DFT results

compound	space group	system	theory	result
Mg3BN3	P63/mmc	anion: N	DFT (r2SCAN)	energy of hydrolysis to NH3 -2.74 eV per H₂O
Y4PbS2	Cmcm	(130) surface	r2SCAN+rVV10	work function 3.34 eV